crystal & space group & system & functional & remark & result \\
\hline
zircon-type hafnium silicate & - & Mn at the Hf position (MnHf), charge 0, spin 3/2, about C2v symmetry, nucleus: O with 1 Si at 1.60 Å and 1 Hf at 2.00 Å, 2.81 Å from the atom with the most spin, mean of 2 alike & HSE06 & - & a_iso(¹⁷O) -1.58 MHz; anisotropic part b of the ¹⁷O hyperfine interaction (A∥ = a_iso + 2b) -1.18 MHz; oxygen-17 quadrupole coupling constant (QCC) -3.53 MHz; quadrupolar asymmetry parameter η_Q 0.12; spin-up minus spin-down electron count in the atom's Voronoi cell 0.013 electrons; s-projected spin magnetization within the atom's PAW sphere 0.001 electrons \\
monoclinic zirconia & P2₁/c, monoclinic & F in an interstitial position adjacent to Ge at the Zr position (Fᵢ–Ge_Zr), charge 0, spin 1/2, about C1 symmetry, nucleus: O with 3 Zr at 2.04 to 2.11 Å, 4.58 Å from the atom with the most spin & HSE06 & a lower, rearranged state exists & a_iso(¹⁷O) -4.53 MHz; anisotropic part b of the ¹⁷O hyperfine interaction (A∥ = a_iso + 2b) -3.06 MHz; oxygen-17 quadrupole coupling constant (QCC) -0.83 MHz; quadrupolar asymmetry parameter η_Q 0.32; spin-up minus spin-down electron count in the atom's Voronoi cell 0.017 electrons; s-projected spin magnetization within the atom's PAW sphere 0.001 electrons \\
monoclinic hafnium oxide & - & N at the O position adjacent to In at the Hf position (NO–InHf), charge +1, spin 1/2, on the O site with 3 Hf at a mean 2.08 Å, about C1 symmetry, nucleus: O with 1 N at 1.39 Å and 3 Hf at 2.24 to 2.29 Å, 1.39 Å from the atom with the most spin & PBEsol on HSE06 geometries & - & a_iso(¹⁷O) -6.50 MHz; anisotropic part b of the ¹⁷O hyperfine interaction (A∥ = a_iso + 2b) -22.1 MHz; oxygen-17 quadrupole coupling constant (QCC) -10.6 MHz; spin-up minus spin-down electron count in the atom's Voronoi cell 0.127 electrons \\
hexagonal lanthanum oxide & - & Fe at the La position (FeLa), charge +1, spin 3, about Cs symmetry, nucleus: O with 5 La at 2.68 to 2.80 Å and 4 O at 2.97 to 3.02 Å, 3.31 Å from the atom with the most spin & r2SCAN on HSE06 geometries & in a test radical the isotropic part was over 25% off the all-electron value & a_iso(¹⁷O) -14.6 MHz; anisotropic part b of the ¹⁷O hyperfine interaction (A∥ = a_iso + 2b) -19.3 MHz \\
ordered Hf₀.₅Zr₀.₅O₂ & Pc, monoclinic & O vacancy defect adjacent to Ta at the Hf position (VO–TaHf), polar orthorhombic phase, Hf and Zr in alternate (001) planes, charge 0, spin 1/2, on the O site with 2 Hf and 2 Zr at a mean 2.19 Å, about C1 symmetry, nucleus: O with 1 Hf at 2.14 Å, 2 Zr at 2.15 to 2.21 Å and 1 Ta at 2.18 Å, 2.18 Å from the atom with the most spin & DD-PBE0 on HSE06 geometries & - & a_iso(¹⁷O) 1.15 MHz; anisotropic part b of the ¹⁷O hyperfine interaction (A∥ = a_iso + 2b) -2.86 MHz; oxygen-17 quadrupole coupling constant (QCC) -2.26 MHz; spin-up minus spin-down electron count in the atom's Voronoi cell 0.040 electrons \\
magnesium oxide & - & Hg at the Mg position (HgMg), charge +1, spin 1/2, about D4h symmetry, nucleus: O with 5 Mg at 1.99 to 2.12 Å and 1 Hg at 2.29 Å, 2.29 Å from the atom with the most spin, mean of 2 alike & r2SCAN on HSE06 geometries & in a test radical the isotropic part was over 25% off the all-electron value & a_iso(¹⁷O) 9.87 MHz; anisotropic part b of the ¹⁷O hyperfine interaction (A∥ = a_iso + 2b) 1.77 MHz \\
corundum (alumina) & - & Rh in an interstitial position (Rhᵢ), charge 0, spin 1/2, about C1 symmetry, nucleus: O with 4 Al at 1.89 to 2.01 Å and 1 Rh at 2.41 Å, 2.41 Å from the atom with the most spin & HSE06 & - & a_iso(¹⁷O) -43.3 MHz; anisotropic part b of the ¹⁷O hyperfine interaction (A∥ = a_iso + 2b) -7.49 MHz; spin-up minus spin-down electron count in the atom's Voronoi cell 0.048 electrons; s-projected spin magnetization within the atom's PAW sphere 0.005 electrons; p contribution to the site's PAW-sphere spin magnetisation 0.033 electrons \\
beta-gallium oxide & - & Li at the Ga position adjacent to In at the Ga position (LiGa–InGa), charge -1, spin 1/2, on the Ga site with 4 O at a mean 1.84 Å and the Ga site with 6 O at a mean 2.00 Å, about C1 symmetry, nucleus: O with 1 Ga at 1.98 Å, 1 Li at 2.00 Å and 1 In at 2.17 Å, with the most spin & PBEsol on HSE06 geometries & - & a_iso(¹⁷O) -20.7 MHz; anisotropic part b of the ¹⁷O hyperfine interaction (A∥ = a_iso + 2b) -88.0 MHz; oxygen-17 quadrupole coupling constant (QCC) -7.88 MHz; spin-up minus spin-down electron count in the atom's Voronoi cell 0.610 electrons \\
cubic yttrium oxide & - & O vacancy defect adjacent to Ge at the Y position (VO–GeY), charge -2, spin 1/2, on the Y site with 6 O at a mean 2.28 Å, about C1 symmetry, nucleus: O with 1 Ge at 1.93 Å and 3 Y at 2.23 to 2.34 Å, 1.93 Å from the atom with the most spin & HSE06 & - & a_iso(¹⁷O) -7.52 MHz; anisotropic part b of the ¹⁷O hyperfine interaction (A∥ = a_iso + 2b) -7.94 MHz; oxygen-17 quadrupole coupling constant (QCC) -4.85 MHz; quadrupolar asymmetry parameter η_Q 0.14; spin-up minus spin-down electron count in the atom's Voronoi cell 0.054 electrons; s-projected spin magnetization within the atom's PAW sphere 0.001 electrons \\
anatase titanium dioxide & I4₁/amd, tetragonal & Mn at the Ti position (MnTi), charge +1, spin 2, about Cs symmetry, nucleus: O with 1 Mn at 1.88 Å and 2 Ti at 1.95 Å, 1.88 Å from the atom with the most spin & HSE06 & a lower, rearranged state exists; a state with opposed spins is lower; the ground state is unsure & a_iso(¹⁷O) 0.10 MHz; anisotropic part b of the ¹⁷O hyperfine interaction (A∥ = a_iso + 2b) 2.64 MHz; oxygen-17 quadrupole coupling constant (QCC) 3.28 MHz; quadrupolar asymmetry parameter η_Q 0.78; spin-up minus spin-down electron count in the atom's Voronoi cell 0.001 electrons; p contribution to the site's PAW-sphere spin magnetisation -0.007 electrons \\
monoclinic IGZO & P2/m, monoclinic & In vacancy defect adjacent to N at the O position (VIn–NO), Ga and Zn ordered in rows, charge +1, spin 1/2, on the In site with 6 O at a mean 2.19 Å and the O site with 1 Ga and 3 In at a mean 2.15 Å, about C1 symmetry, nucleus: O with 1 N at 1.37 Å and 2 In at 2.21 to 2.26 Å, 1.37 Å from the atom with the most spin & PBEsol on HSE06 geometries & - & a_iso(¹⁷O) -11.9 MHz; anisotropic part b of the ¹⁷O hyperfine interaction (A∥ = a_iso + 2b) -24.8 MHz; oxygen-17 quadrupole coupling constant (QCC) -9.89 MHz; spin-up minus spin-down electron count in the atom's Voronoi cell 0.144 electrons \\
zinc oxide & - & Ir at the Zn position (IrZn), charge +2, spin 1/2, about Cs symmetry, nucleus: O with 1 Ir at 1.92 Å and 3 Zn at 2.03 to 2.11 Å, 1.92 Å from the atom with the most spin & PBEsol on HSE06 geometries & sensitive to the k-mesh & a_iso(¹⁷O) -6.04 MHz; anisotropic part b of the ¹⁷O hyperfine interaction (A∥ = a_iso + 2b) -11.9 MHz; oxygen-17 quadrupole coupling constant (QCC) 5.44 MHz; spin-up minus spin-down electron count in the atom's Voronoi cell 0.069 electrons \\